Calculated properties

| Crystal | Symmetry | Theory | Shear modulus [GPa] | Elastic modulus (E) [GPa] |
|---|---|---|---|---|
| KZnSb | P6$_{3}$/mmc | r2SCAN+rVV10 | 22 | 54 |
| hP12-WB2 | P63/mmc | r²SCAN | 239 | 581 |
| Sc$_{3}$Be$_{3}$Ge$_{2}$Si | P-6m2 | r²SCAN | 85 | 201 |
| ZnTcF6 | R-3 | r²SCAN | 27 | 62 |
| WMoPt2 | P4/mmm | r²SCAN | 154.6 | 397 |
| NaLi2Sc3F12 | P3 | r²SCAN | 47 | 122 |
| Li$_{3}$Ta$_{3}$Se$_{4}$S$_{2}$ | R3m | r²SCAN | 55.9 | 136 |
| Ba$_{2}$HfMoO$_{6}$ | P4/mmm | r2SCAN+U | 101 | 254 |
| Tl3F7 | C2/c | r2SCAN+rVV10 | 10 | 28 |
| PbVO3 | P4mm | r²SCAN | 44.6 | 109 |
| ScCu4Au | F-43m | r²SCAN | 53 | 141 |
| Zn2W3O8 | R3m | r²SCAN | 62 | 165 |
| La3PtAu2As3 | P-6m2 | r²SCAN | 41 | 106 |
| Pb2MnTiO6 | I4mm | r²SCAN | 60 | 151 |
| defect chalcopyrite cadmium aluminum selenide | I-4 | r²SCAN | 21 | 53 |
| sodium bismuth titanate | Fm-3m | r²SCAN | 100 | 257 |
| MgAl$_{2}$Se$_{4}$ spinel | - | r²SCAN | 31 | 82 |
| Th$_{2}$Pt$_{2}$In | P4/mbm | r²SCAN | 41 | 110 |
| Tl$_{2}$Pb$_{2}$Si$_{2}$O$_{7}$ | P-3m1 | r2SCAN+rVV10 | 24 | 62 |
| KAlSe2 | I4/mcm | PBE | 14 | 35 |
| Be$_{2}$As$_{2}$O$_{7}$ | Cm | r2SCAN+rVV10 | 56 | 143 |
| NiPd2Te2 | Ibam | r²SCAN | 28 | 76 |
| Li$_{3}$AuO$_{3}$ | P4$_{2}$/mnm | r2SCAN+rVV10 | 35 | 92 |
| Li2SiTeO6 | R3 | r2SCAN+rVV10 | 51 | 133 |
| CsHgBr$_{3}$ | Pm-3m | r2SCAN+rVV10 | 12 | 31 |
| W$_{4}$CoC$_{2}$P$_{2}$ | P-4m2 | r²SCAN | 140 | 363 |
| MgTi$_{2}$CrPd$_{2}$ | P4/mmm | r²SCAN | 40 | 108 |
| CrB4 | Immm | r²SCAN | 274 | 623 |
| YAl$_{3}$C$_{3}$ | P6$_{3}$/mmc | r²SCAN | 146 | 340 |
| TiRuP | P-62m | r²SCAN | 109.3 | 284 |
| Cs$_{2}$WO$_{3}$Te | Cmc2$_{1}$ | r2SCAN+rVV10 | 7 | 18 |
| Na$_{3}$YI$_{6}$ | R-3 | PBE | 5.2 | 13 |